According to HSE06, the (010) surface of MgCd2Zn2S5 (Cm) (7.9 Å film) has an average distance from each atom to its closest neighbor of 2.348 Å, a vertical distance between the film's topmost and bottommost nuclei of 6.466 Å and a minimum distance between any two atoms of 2.263 Å. At the HSE06+SOC level, a substitutional Bi impurity at the Te site (BiTe) in Ba2 Se1 Te1 (No. 166) (1-in-7 replacement) shows a net magnetic moment of the simulation cell (spin only) of 1 μB, a largest single-site spin moment (m_max) of 0.301 μB and a largest single-atom μ_orb (magnitude) of 0.289 μB. According to optB86b-vdW, a neutral Hf monovacancy (VHf) (11-fold site) in B1 Ge2 Hf6 (No. 157) (supercell of 27 atoms) has an electronic density of states near the Fermi level (within about 0.4 eV) of 0.759 states/eV per atom. According to PBEsol, NiAs-type TiSe (P63/mmc) has a calculated E_g of 0.00 eV.